With vdW-DF2, we obtain for TDMAZ/Pt(111) (clean surface) (coverage 0.94 per nm², intact) a shortest Zr(adsorbate)-Pt(surface) bond length of 2.93 Å.